Calculated properties

At the PBE0@PBE level, the GaAlSb2(11-20) surface (space group P3m1, #156) (6.6-Å-thick slab) shows an ionization energy of 5.7 eV.
According to rVV10, neutral Se on the Ge site (SeGe) (site 3 of 4) in SnGe4SeTe4 (space group Cm, #8) (30-atom supercell) has a calculated widest gap near the Fermi level of 0.282 eV and a calculated gap between filled and empty levels of 0.000 eV.
At the GGA-PBEsol level, a sheet of In3Ga5Se8 shows a formation energy of -0.5 eV/atom.
At the PBE+D3(BJ) level, ScNbS4 (space group P2/m, #10) shows a volume of 20 Å³/atom.
According to revPBE+D3(BJ), the hexagonal CdTe(11-20) surface (11.7-Å-thick slab) has an electron affinity of 3.4 eV. As measured, CdTe (F-43m) has an electron affinity of 4.28 eV (p-type).
According to GGA-PBEsol, CuPt-ordered InGaAs2 (space group R3m) has a formation energy of -0.2 eV/atom.
According to GGA-PBE, an Y-on-Hf substitution (YHf) in C11b HfPd2 (20% Y doping, +2.4% biaxial strain in the (001) plane) has a lattice constant a of 3.510 Å, a lattice constant c of 8.716 Å, a mean distance from the doped site to its 10 nearest neighbours of 2.964 Å and a change in volume per atom of 1.639 %.
According to GGA-PBEsol, the Pt2Mo-type VNi2(010) surface (8.8-Å-thick slab) has a surface energy of 3.2 J/m2.
According to DFT-LDA, the (110) surface of HfZrO4 (space group I41/a) (7.1 Å film) has an ionization energy of 6.1 eV.
At the PET-OMAD-S+D3(BJ) (machine-learned potential) level, a two-dimensional structure of InGaSSe (space group P3m1, #156) (1-layer slab) shows a cleavage energy of 0.5 J/m2.
At the r²SCAN level, a neutral B vacancy (site 2 of 2) in ScNbB2 (space group Pmn21) (32-atom cell) shows a density of states within about 0.4 eV of the Fermi level of 0.528 states/eV per atom.
At the GGA-PBE level, a Zn-on-Li substitution (ZnLi) (site 4 of 6) in Li11Mg (space group P-6m2, #187) (1 out of 44) shows a density of states within about 0.4 eV of the Fermi level of 0.440 states/eV per atom.